orthorhombic Co6Fe5In (Immm), biaxially strained by +1.6% in the (001) plane, cell otherwise fixed by PBEsol => mean nearest-neighbour (NN) spacing 2.422 Å, distance from iron to the closest atom in its first coordination shell 2.386 Å, longest center-to-vertex distance in the Fe coordination polyhedron 2.922 Å
tetragonal P2ScZr (P4/mmm) by r²SCAN => electronic DOS in a window of about ±0.2 eV centered on the Fermi energy 0.328 states/eV per atom, average v_F 7.308 10⁵ m/s